Simulation summary

reaction CuCl* + H* → Cu* + HCl* on Al-terminated θ-CuAl2(001) by harmonic transition-state theory on optB88-vdW//rev-vdW-DF2 (remark: the same calculation in rev-vdW-DF2 missed its lab check on barriers; the surface itself rearranges) => log10 of the backward rate constant in s⁻¹ (300 °C, per site at unit coverages) 11.6
reaction Ti(CH3)CpCl2* → TiCpCl2* + CH3* on Al-terminated Al3Ti(110) by harmonic transition-state theory on r2SCAN+rVV10//rev-vdW-DF2 (remark: the same calculation in rev-vdW-DF2 missed its lab check on barriers; may include the slab's own magnetism; the barrier may be far too high, as the path may not begin at the reactant's lowest pose; only an estimate, as no saddle converged) => log10 of the backward rate constant in s⁻¹ (300 °C, per site at unit coverages) 0.1
the reaction Mo(C2H5)Cl3* + H* → MoCl3* + C2H6* on Mo(110) by harmonic transition-state theory on optB88-vdW//rev-vdW-DF2 (remark: the same calculation in rev-vdW-DF2 missed its lab check on barriers; further bonds break past the saddle) => log10 of the backward rate constant in s⁻¹ (300 °C, per site at unit coverages) 11.1
TiBr$_{3}$* → TiBr$_{2}$* + Br* on C49 TiSi$_{2}$(021) (Si-terminated, a < c < b setting) by harmonic transition-state theory on rev-vdW-DF2 (remark: this method missed its lab check on barriers) => log10 of the backward rate constant in s⁻¹ (300 °C, per site at unit coverages) 6.4
cyclo[CH(SiI$_{2}$)CHCHCHCH](ad) → Cp(ad) + SiI$_{2}$(ad) on Ni$_{2}$Si(100) (δ phase, Ni-terminated, b < a < c) by harmonic transition-state theory on rev-vdW-DF2 (remark: this method missed its lab check on barriers; a bond is so stretched that an adsorbate may be little more than its pieces) => log10 of the backward rate constant in s⁻¹ (300 °C, per site at unit coverages) 0.8
MoOCl$_{4}$* → MoCl$_{4}$* + O* on the Si-terminated (10$\bar{1}$1) surface of hexagonal MoSi$_{2}$ by harmonic transition-state theory on r2SCAN+rVV10//rev-vdW-DF2 (remark: the same calculation in rev-vdW-DF2 missed its lab check on barriers; the surface itself rearranges; it probably has a faster way to split; only an estimate, as no saddle converged; further bonds break past the saddle) => log10 of the backward rate constant in s⁻¹ (300 °C, per site at unit coverages) 6.6
decomposition of surface-bound RuOF to surface-bound RuO and F on Ru(0001) with 13.8 coadsorbed Zn atoms per nm², slab cell with a surface area of 1.02 nm² by harmonic transition-state theory on optB88-vdW//rev-vdW-DF2 (remark: the same calculation in rev-vdW-DF2 missed its lab check on clean surfaces' barriers; the surface itself rearranges) => log10 of the backward rate constant in s⁻¹ (300 °C, per site at unit coverages) 6.4
CHNH$_{2}$* → NH$_{2}$* + CH* on Si-terminated PtSi(011) (b < a < c) by harmonic transition-state theory on optB88-vdW//rev-vdW-DF2 (remark: the same calculation in rev-vdW-DF2 missed its lab check on barriers; the surface itself rearranges) => log10 of the backward rate constant in s⁻¹ (300 °C, per site at unit coverages) 0.4
surface reaction Zn(C$_{2}$H$_{5}$)$_{2}$F_ads → Zn(C$_{2}$H$_{5}$)F_ads + C$_{2}$H$_{5}$_ads over Rh(111) by harmonic transition-state theory on optB88-vdW//rev-vdW-DF2 (remark: the same calculation in rev-vdW-DF2 missed its lab check on barriers; no saddle, as the path falls straight to the products; a reactant or product has no intact minimum; further bonds break past the saddle) => log10 of the backward rate constant in s⁻¹ (300 °C, per site at unit coverages) 6.2
the reaction AlHF* → AlF* + H* on Al/Rh-terminated RhAl(110) by harmonic transition-state theory on rev-vdW-DF2 (remark: this method missed its lab check on barriers) => log10 of the backward rate constant in s⁻¹ (300 °C, per site at unit coverages) 11.9
*Ta(CH$_{3}$)$_{3}$Cl$_{2}$ + *Al(CH$_{3}$)$_{3}$ → *Al(CH$_{3}$)$_{3}$Cl + *Ta(CH$_{3}$)$_{3}$Cl on Al-terminated Al$_{3}$Ta(110) by harmonic transition-state theory on rev-vdW-DF2 (remark: this method missed its lab check on barriers; DFT didn't follow the whole path) => log10 of the backward rate constant in s⁻¹ (300 °C, per site at unit coverages) -2.7
reaction NiCp(NO)* → Ni(Cp)* + NO* on Si-terminated NiSi2(111) by harmonic transition-state theory on optB88-vdW//rev-vdW-DF2 (remark: the same calculation in rev-vdW-DF2 missed its lab check on barriers; the surface itself rearranges) => log10 of the backward rate constant in s⁻¹ (300 °C, per site at unit coverages) 5.3
reaction Ni(CH2CHCH2)(Cp)* + O* → Ni(cyclo[CCHCHCHCH])(CH2CHCH2)* + OH* on Ni(111) by harmonic transition-state theory on r2SCAN+rVV10//rev-vdW-DF2 (remark: the same calculation in rev-vdW-DF2 missed its lab check on barriers) => log10 of the backward rate constant in s⁻¹ (300 °C, per site at unit coverages) -8.9
reaction N2* → 2 N* on Si-terminated CoSi2(111) precovered with 16.1 Si per nm², slab cell with a surface area of 1.12 nm² by harmonic transition-state theory on RPBE//rev-vdW-DF2 (remark: the surface itself rearranges; the products may have a lower form, or attract) => log10 of the backward rate constant in s⁻¹ (300 °C, per site at unit coverages) 4.0
dissociation of adsorbed CHNH$_{2}$ into adsorbed NH$_{2}$ and CH on the Si-terminated TaSi$_{2}$(10$\bar{1}$2) surface by harmonic transition-state theory on rev-vdW-DF2 (remark: this method missed its lab check on barriers) => log10 of the backward rate constant in s⁻¹ (300 °C, per site at unit coverages) -6.4
surface reaction Si$_{2}$H$_{6}$* + Cl* → SiH$_{3}$SiH$_{2}$* + HCl* on the Ru/Si-terminated (110) surface of CsCl-type RuSi by harmonic transition-state theory on optB88-vdW//rev-vdW-DF2 (remark: the same calculation in rev-vdW-DF2 missed its lab check on barriers; a bond is so stretched that an adsorbate may be little more than its pieces) => log10 of the backward rate constant in s⁻¹ (300 °C, per site at unit coverages) 12.9